Computed values

Formula  Symmetry  Case  experiment  Theory  Remark  Result
Sr2HfZrO6  P21/c, No. 14  (001) biaxial strain, ε = +1.6%  -  r²SCAN  -  lattice constant a 8.319 Å; lattice constant b 5.873 Å; lattice constant c 5.741 Å; density 6.405 g/cm³; mean distance to the nearest neighbour 2.185 Å; shortest distance from Zr to its first shell of neighbours 2.096 Å
WSTe  R3m  at 1 GPa  -  PBE+D3(BJ)  -  lattice constant a 3.316 Å; lattice constant c 19.10 Å; density 9.408 g/cm³; mean distance to the nearest neighbour 2.519 Å; shortest distance from Te to its first shell of neighbours 2.714 Å; longest distance from Te to its first shell of neighbours 2.714 Å
Ta2W2MoN5  P3m1, No. 156  -  -  PBEsol  -  lattice constant a 2.885 Å; lattice constant c 14.27 Å; density 14.45 g/cm³; mean distance to the nearest neighbour 2.180 Å; shortest distance from W to its first shell of neighbours 2.154 Å; longest distance from W to its first shell of neighbours 2.197 Å
Si3N2P2  P21/m, No. 11  -  -  PBEsol  -  lattice constant a 7.471 Å; lattice constant b 3.471 Å; lattice constant c 8.328 Å; density 2.896 g/cm³; mean distance to the nearest neighbour 1.888 Å; β of the conventional cell 112.3 °
CaCdPb  P-62m, No. 189  -  -  PBEsol  -  lattice constant a 7.669 Å; lattice constant c 4.734 Å; density 7.431 g/cm³; mean distance to the nearest neighbour 3.066 Å; shortest distance from Ca to its first shell of neighbours 3.286 Å; longest distance from Ca to its first shell of neighbours 3.949 Å
SnSi2  I-4m2, No. 119  (110) biaxial strain, ε = +1.6%  -  r²SCAN  -  lattice constant a 4.114 Å; lattice constant c 17.79 Å; density 3.859 g/cm³; mean distance to the nearest neighbour 2.509 Å; shortest distance from Sn to its first shell of neighbours 2.585 Å; longest distance from Sn to its first shell of neighbours 2.595 Å
HgZnSSe  R3m, No. 160  -  -  PBE  -  lattice constant a 4.147 Å; lattice constant c 20.32 Å; density 6.206 g/cm³; mean distance to the nearest neighbour 2.446 Å
Ga2AlAs2Sb  Cm, No. 8  uniaxial [001] strain of -0.75%  -  PBE  -  lattice constant a 13.83 Å; lattice constant b 4.184 Å; lattice constant c 5.843 Å; density 4.745 g/cm³; mean distance to the nearest neighbour 2.513 Å; shortest distance from Ga to its first shell of neighbours 2.494 Å
Ti2VCN2  C2/m  -1% biaxial strain in the (100) plane  -  PBEsol  -  lattice constant a 5.157 Å; lattice constant b 8.779 Å; lattice constant c 5.087 Å; density 5.698 g/cm³; mean distance to the nearest neighbour 2.052 Å; shortest distance from Ti to its first shell of neighbours 2.073 Å
Cs4I3Br  Im-3m, No. 229  pressurized to 3 GPa  -  PBE  -  lattice constant a 8.677 Å; density 5.044 g/cm³; mean distance to the nearest neighbour 3.757 Å; shortest distance from Br to its first shell of neighbours 3.757 Å; longest distance from Br to its first shell of neighbours 3.757 Å; change in volume -16.68 %
Zn5Ga  P-6m2  -4.5% uniaxial strain along [1-100]  -  PBEsol  -  lattice constant a 2.593 Å; lattice constant c 14.68 Å; density 7.512 g/cm³; mean distance to the nearest neighbour 2.593 Å; shortest distance from Zn to its first shell of neighbours 2.593 Å; longest distance from Zn to its first shell of neighbours 3.102 Å
Pb2ZrTiO6  R3m, No. 160  uniaxial [0001] strain of -1%  -  PBEsol  -  lattice constant a 5.720 Å; lattice constant c 14.03 Å; density 8.140 g/cm³; mean distance to the nearest neighbour 2.058 Å; shortest distance from Pb to its first shell of neighbours 2.458 Å; longest distance from Pb to its first shell of neighbours 2.496 Å
ScInO3  R3c, No. 161  pressurized to 9 GPa  -  PBEsol  -  lattice constant a 5.348 Å; lattice constant c 14.09 Å; density 5.933 g/cm³; mean distance to the nearest neighbour 2.043 Å; shortest distance from Sc to its first shell of neighbours 2.030 Å; longest distance from Sc to its first shell of neighbours 2.158 Å
Sc2InAl2N5  Immm  -3% uniaxial strain along [100]  -  r²SCAN  -  lattice constant a 3.001 Å; lattice constant b 4.493 Å; lattice constant c 15.41 Å; density 5.254 g/cm³; mean distance to the nearest neighbour 2.092 Å; shortest distance from Sc to its first shell of neighbours 2.103 Å
BiRuO3  R3c, No. 161  pressurized to 5 GPa  -  PBEsol  -  lattice constant a 5.700 Å; lattice constant c 12.24 Å; density 10.36 g/cm³; mean distance to the nearest neighbour 2.082 Å; mean distance from the Ru site to its 6 nearest neighbours 2.029 Å
AuAg2In  P3m1, No. 156  -  -  PBE  -  lattice constant a 3.065 Å; lattice constant c 9.528 Å; density 11.30 g/cm³; mean distance to the nearest neighbour 2.937 Å
Ga2AlAs3  Imm2, No. 44  uniaxial [010] strain of +3%  -  PBEsol  -  lattice constant a 4.025 Å; lattice constant b 12.43 Å; lattice constant c 5.599 Å; density 4.639 g/cm³; mean distance to the nearest neighbour 2.464 Å; shortest distance from As to its first shell of neighbours 2.459 Å
Mn2NiAuSb2  R3m, No. 160  -  -  PBEsol  -  lattice constant a 4.281 Å; lattice constant c 21.33 Å; density 8.961 g/cm³; mean distance to the nearest neighbour 2.550 Å; shortest distance from Mn to its first shell of neighbours 2.474 Å; longest distance from Mn to its first shell of neighbours 2.989 Å
InGaAl2N4  P-42m, No. 111  (001) biaxial strain, ε = +1%  -  PBEsol  -  lattice constant a 4.607 Å; lattice constant c 4.492 Å; density 5.130 g/cm³; mean distance to the nearest neighbour 1.950 Å; shortest distance from Al to its first shell of neighbours 1.918 Å; longest distance from Al to its first shell of neighbours 1.918 Å
pyrite-type SiO2  Pa-3  at 8 GPa  SiO2 (hexagonal) at ambient pressure: density 2650 kg/m³ (298 K)  PBE  -  lattice constant a 4.451 Å; density 4.525 g/cm³; mean distance to the nearest neighbour 1.819 Å
Mn3ZnC  Pm-3m  spins ferromagnetic  Mn3ZnC (cubic antiperovskite, Pm-3m): a = 3.925 Å  PBEsol  -  lattice constant a 3.804 Å; density 7.307 g/cm³; mean distance to the nearest neighbour 2.059 Å
La2YAl3O9  P-3m1  -  -  PBE  -  lattice constant a 5.347 Å; lattice constant c 6.541 Å; density 6.066 g/cm³; mean distance to the nearest neighbour 2.040 Å
Zn5S2Se2Te  I-4m2, No. 119  uniaxial [001] strain of +2%  -  PBEsol  -  lattice constant a 3.955 Å; lattice constant c 28.42 Å; density 5.054 g/cm³; mean distance to the nearest neighbour 2.415 Å; shortest distance from Se to its first shell of neighbours 2.444 Å; longest distance from Se to its first shell of neighbours 2.446 Å
In8TeS3Se4  P3m1, No. 156  uniaxial [1-100] strain of +1%  -  r2SCAN+D3(BJ)  -  lattice constant a 4.032 Å; lattice constant c 33.49 Å; density 5.168 g/cm³; mean distance to the nearest neighbour 2.627 Å; shortest distance from Se to its first shell of neighbours 2.641 Å; longest distance from Se to its first shell of neighbours 2.649 Å
Cd6Se5Te  R3, No. 146  uniaxial [0001] strain of +1%  -  LDA  -  lattice constant a 7.431 Å; lattice constant c 21.33 Å; density 5.846 g/cm³; mean distance to the nearest neighbour 2.625 Å; shortest distance from Se to its first shell of neighbours 2.602 Å; longest distance from Se to its first shell of neighbours 2.648 Å
WMoTe4  -  sheet, -0.75% uniaxial strain in its plane, at right angles to a shortest lattice vector  -  PBEsol  -  lattice constant a 3.499 Å; lattice constant b 6.007 Å; mean distance to the nearest neighbour 2.703 Å; height between the outermost atoms 3.622 Å; shortest distance from W to its first shell of neighbours 2.704 Å; longest distance from W to its first shell of neighbours 2.711 Å
Ti2Nb2CoRu3  Fmmm, No. 69  (100) biaxial strain, ε = -0.75%  -  PBEsol  doubtful  lattice constant a 6.204 Å; lattice constant b 8.587 Å; lattice constant c 8.661 Å; density 9.266 g/cm³; mean distance to the nearest neighbour 2.648 Å; shortest distance from Nb to its first shell of neighbours 2.648 Å
SnSi2GeO8  P1, No. 1  -  -  r²SCAN  -  lattice constant a 5.005 Å; lattice constant b 5.021 Å; lattice constant c 7.236 Å; density 3.429 g/cm³; mean distance to the nearest neighbour 1.675 Å; shortest distance from Sn to its first shell of neighbours 1.934 Å
NbRuCoAl  P4mm, No. 99  -  -  PBEsol  -  lattice constant a 3.060 Å; lattice constant c 5.809 Å; density 8.545 g/cm³; mean distance to the nearest neighbour 2.583 Å; shortest distance from Ru to its first shell of neighbours 2.608 Å; longest distance from Ru to its first shell of neighbours 3.060 Å
Sn2Pb3Si3  R3m, No. 160  (0001) biaxial strain, ε = +1%  -  PBE  -  lattice constant a 4.528 Å; lattice constant c 44.46 Å; density 5.952 g/cm³; mean distance to the nearest neighbour 2.727 Å; shortest distance from Pb to its first shell of neighbours 2.713 Å; longest distance from Pb to its first shell of neighbours 2.968 Å
SrHgPBr  Pmm2, No. 25  uniaxial [001] strain of +2%  -  PBE  -  lattice constant a 4.528 Å; lattice constant b 6.104 Å; lattice constant c 4.698 Å; density 5.104 g/cm³; mean distance to the nearest neighbour 2.806 Å; shortest distance from Sr to its first shell of neighbours 3.075 Å
MnFeAs  P4/nmm  +3% uniaxial strain along [110]  unstrained MnFeAs (Cu2Sb type, P4/nmm): a = 3.735, c = 6.035 Å  PBE  -  lattice constant a 3.780 Å; lattice constant c 5.780 Å; density 7.472 g/cm³; mean distance to the nearest neighbour 2.409 Å; shortest distance from Mn to its first shell of neighbours 2.489 Å; longest distance from Mn to its first shell of neighbours 2.748 Å